| compound | space group | method | remark | mixing energy relative to HfTeHI and HfSeHI in the R3m structure [meV per atom] |
|---|---|---|---|---|
| monoclinic H2Hf2I2SeTe | #6 | SCAN+rVV10 | doubtful: it includes the strain energy of another functional's geometry | 3.466 |